Simulation summary

PET-OMat-S (machine-learned potential) predicts that TaNi (#129) has a modulus of rigidity (Hill average) of 70.47 GPa, a polycrystalline Young's modulus (Hill) of 189.5 GPa, an elastic constant C11 of 260.8 GPa, an elastic constant C12 of 217.2 GPa, an elastic constant C13 of 138.3 GPa and an elastic constant C33 of 323.9 GPa. DFT (PBEsol) gives MgPd₅As (#123) (remark: without LO-TO splitting) a maximum zone-center phonon frequency (no LO-TO splitting) of 257 cm⁻¹.